Calculated properties

optB88-vdW predicts that a rutile rhodium(IV) oxide(110) slab (9.5 Å thick layer) has a density of states within about 0.2 eV of the Fermi level of 0.809 states/eV per atom.
r2SCAN+rVV10 predicts that AgCrSe2 [R3m] (under +1% of biaxial strain in the (0001) plane) has a largest spin moment on one atom of 2.962 μB. Measurements on unstrained AgCrSe2 (R3m) find an ordered moment of 2.55 μB (for Cr, powder neutron diffraction).